DFT results

HISS predicts that CsYHgBr6 (space group P312) (at 3 GPa) has a calculated lowest direct band-gap energy E_dir of 3.521 eV.

r2SCAN gives YIr2B2C (space group I4/mmm) a phonon resistivity ρ_ph perpendicular to c at T = 300 K of 13.07 uOhm cm, a c-axis resistivity due to electron-phonon scattering at 300 K of 19.23 uOhm cm, an electron-phonon coupling parameter of 0.365 and a mean free path of electrons at 300 K of 9.117 nm.

PET-MAD-S 1.6 (machine-learned potential) gives Hf4PtZn (space group P4/mmm, #123) a formation enthalpy of -0.50 eV/atom.

PBEsol predicts that Mg2AgAlSe4 (space group I-42m, #121) ((001)-plane biaxial strain: +2.4%, cell clamped out of plane) (remark: without LO-TO splitting) has a highest phonon wavenumber at q = 0 (without LO–TO splitting) of 331 1/cm.